DFT results

[LDA on r²SCAN+rVV10 geometries] a free-standing (-111) film of 5 cation layers cut from monoclinic (P21/c) HfO2, with 4 H2O taken up on each face per 44 Å² cell (remark: the same calculation in r2SCAN+rVV10 missed its lab check): γ_surf (mean of both faces, relative to the crystal and free H2O at 0 K) = -0.84 J m⁻², energy of adsorption on the initially bare film, per H2O (negative when energetically favoured) = -1.522 eV
[HSE06 on r²SCAN+rVV10 geometries] freestanding (100)-oriented antipolar Pbca Hf0.5Zr0.5O2 thin film with a thickness of 6 cation layers, indexed on a 10.0 × 5.2 × 5.1 Å cell, Hf and Zr in alternate planes, with 1 × (O replaced by 2 F) on each face per 27 Å² cell (remark: not checked against measurements): γ_surf (mean of both faces, relative to the crystal and free HF and H2O at 0 K) = 0.36 J m⁻², total energy referenced to the monoclinic (P21/c) bulk crystal and isolated HF and H2O at T = 0 K = 153.7 meV per cation, polymorph energy of the bulk from which the slab was cut, measured from the monoclinic (P21/c) bulk = 55.4 meV per cation, E(products) − E(reactants) per O replaced by 2 F when the clean slab reacts with HF and liberates H2O = -2.461 eV, unsigned vacuum potential jump ΔV_vac between opposite faces = 0.00 eV, change in ionization potential relative to the bare film (from the bulk VBM, averaged over both surfaces) = 1.27 eV
[one-shot HSE06 on r²SCAN+rVV10 orbitals and geometries] a free-standing (101) film of 5 cation layers cut from tetragonal (P42/nmc) ZrO2, indexed on a 3.6 × 3.6 × 5.2 Å cell, with 4 × (O replaced by 2 F) on each face per 45 Å² cell (remark: not checked against measurements; it may have no barrier to the lower form; only metastable): γ_surf (mean of both faces, relative to the crystal and free HF and H2O at 0 K) = -0.79 J m⁻², total energy referenced to the monoclinic (P21/c) bulk crystal and isolated HF and H2O at T = 0 K = -128.8 meV per cation, E(products) − E(reactants) per O replaced by 2 F when the clean slab reacts with HF and liberates H2O = -1.387 eV, change in ionization potential relative to the bare film (from the bulk VBM, averaged over both surfaces) = 0.62 eV